Simulation summary

r2SCAN meta-GGA run on tetragonal Mn2Ga5 intermetallic (P4/mbm), (110) face finished: workfunction = 4.4 eV
r2SCAN meta-GGA run on orthorhombic strontium calcium oxide (SrCa3O4) (Cmmm) finished: formation energy per atom = -3.1 eV per atom